{"compound": "Ni2Mo3O8", "space_group": "P63mc", "method": "vdW-DF3-opt2", "ΔEf [eV atom⁻¹]": -1.70}
{"compound": "CuSe3Br", "space_group": "#53", "method": "HSE06+D3", "ΔEf [eV atom⁻¹]": -0.19}
{"compound": "1T-TiTe2", "space_group": "#164", "method": "vdW-DF-cx", "ΔEf [eV atom⁻¹]": -0.72, "measured": "formation enthalpy = -50.9 kcal/mol"}
{"compound": "Pb3BiV3O12", "space_group": "Cc", "method": "DFT-PBE", "ΔEf [eV atom⁻¹]": -1.95}